Calculated properties

hybrid DFT (HSE06) predicts that LiMnVO4 (space group Cmcm) has a formation energy per atom of -2.35 eV atom⁻¹.
DFT (r2SCAN) predicts that AlGaFe (space group I4mm, no. 107) has a net magnetization of 0.00 Bohr magnetons per atom.
r2SCANh gives α-zinc pyrovanadate a calculated smallest valence-to-conduction band separation at the same k-point of 3.87 eV, a density of 3.97 g cm⁻³ and an E_hull (compound itself excluded from the hull) of -22 meV per atom.
G₀W₀@r2SCAN predicts that KBaBiWO6 (space group F-43m) has a calculated minimum direct gap minus fundamental gap from G0W0, excluding exciton binding of 0.00 eV.